First-principles data

When Bi substituting for Ca (Bi_Ca) in CaMg₃O₄ (Cmmm) (1/6 substitution) is calculated with r²SCAN, the net spin magnetization integrated over the cell is 1 Bohr magnetons and the largest atomic spin magnetic moment is 0.172 Bohr magnetons.
We ran HSE06 on a neutral W monovacancy (V_W) in WMo₅C₃ (Cm) (periodic cell with 36 atoms) and found that its electronic density of states near the Fermi level (within about 0.4 eV) is 0.387 states/eV per atom.